compound, space group, system, functional, valence band maximum below the vacuum level [eV]
KCuS2 (potassium copper sulfide), "Cmcm, No. 63", "(100)-oriented surface, 10.8 Å film", PBEsol+D3(BJ), 4.49
In3Al2AsSb4, R3m, "(11-20) surface, 6.7 Å film", PBEsol, 4.85
InGaNAs, "P3m1, No. 156", "(11-20)-oriented surface, 5.6 Å film", PBE, 4.80
ordered Sn0.5Si0.5O2, "P2_1, No. 4", "(100)-oriented surface, 4.6 Å film", PBE+D3(BJ), 7.98